compound; space group; system; theory; V/N [Å3/atom]
Nb2MoO8; Cmm2; -; r2SCAN+rVV10; 11.9
LiAl7; P4/mmm; -; DFT-r2SCAN; 16.0
PbBi2MgTi2O9; P3c1; -; DFT-HSE06; 12.6
SmBi9; P2/m; spin-paired calculation; r2SCAN+rVV10; 33.7
ordered Cs14Hg0.5Zn3.5P7; R-3; -; DFT-HSE06; 43.0
PtTeSe; P3m1; -; vdW-DF3-opt2; 22.5
Mg3HgCd2Sb12; C2; -; r2SCAN+rVV10; 31.1
ScHfTe3; R-3; -; DFT-r2SCAN; 29.4